With scalar-relativistic r2SCAN, we obtain for a free pair of neutral lithium and silicon atoms (zero of energy at infinitely separated atoms, lowest electronic state obtained) (remark: not checked against measurements) an interaction energy (0.05 Å apart) of 8691.1 eV, an interaction energy (0.07 Å apart) of 5572.9 eV, an interaction energy (0.1 Å apart) of 3339.1 eV, an interaction energy (0.125 Å apart) of 2353.3 eV, an interaction energy (0.15 Å apart) of 1735.9 eV and an interaction energy (0.2 Å apart) of 1044.8 eV.

With DFT-HSE06, we obtain for a Cr_Si center in 4H-carborundum (polytype 4H, quasicubic (k) Si lattice site, defect charge -1, total spin 3/2, point group ≈ Cs) a net spin on all the C atoms of -0.05 electrons, a net spin on all the Cr atoms of 2.84 electrons and a net spin on all the Si atoms of 0.21 electrons.

With RPBE, we obtain for the Σ33 (714)[11-2] symmetric tilt grain boundary in CsCl-type RuAl (remark: not checked against measurements; the work of separation may be too high) a work of separation of 3.06 J/m².

Calculations on F_i–Pt_Si in elemental silicon-I (charge +1, Cs but nearly C3v symmetry, atom: the defect's F, with 1 Si as neighbours) with DFT-r2SCAN (remark: further local modes may be missing) yield an on-site force constant (stiffest axis, with all other atoms held) of 28.3 eV/Å², an on-site force constant (middle axis, with all other atoms held) of 1.12 eV/Å² and an on-site force constant (softest axis, with all other atoms held) of 1.09 eV/Å².

With r2SCAN+rVV10, we obtain for tricarbonyl(cycloheptatriene)molybdenum adsorbed on a full inhibitor layer of bis(dimethylamino)dimethylsilane (bound by SiMe2(NMe2)2 → SiC6H17N2* + ½ H2; 2.0 per nm²) on clean Mo(110) (A = 1.54 nm² per cell) (remark: not checked against measurements; it binds more strongly between the inhibitors) a molecular adsorption energy (negative if bound) of -0.72 eV.

With DFT-PBEsol, we obtain for polar orthorhombic (Pca21) Hf0.5Zr0.5O2 with Y on 6.25% of the cation sites and compensating vacancies on 1.56% of the O sites (clamped to the polar phase's (111) plane at +3% biaxial strain, in its own lowest orientation, one quasi-random Hf15Zr15Y2O63 cell) (remark: not checked against measurements) an energy relative to the polar Pca21 film of 0.0 meV per formula unit.

Calculations on the CF3⁺ + C6F5 + 2e⁻ fragmentation channel of gas-phase C7F8 under electron impact (parent molecule: octafluorotoluene) with ωB97M-V//ωB97X-D3(BJ) yield a thermochemical threshold energy at 0 K of 13.61 eV.

With HSE06//r2SCAN+rVV10, we obtain for the reaction HF(g) → HF(surface, split or whole) on rearranged NH2/NH-terminated amorphous Si3N4 after adsorption of 0.9 HF/nm² (surface area of 1.16 nm² per cell) (remark: not checked against measurements; a rebuilt layer, which a real surface needn't reach; its edge-sharing tetrahedra may be unusually reactive; one patch of a glass that a learned potential made) a mean reaction energy (from zero up to this coverage) of -2.61 eV.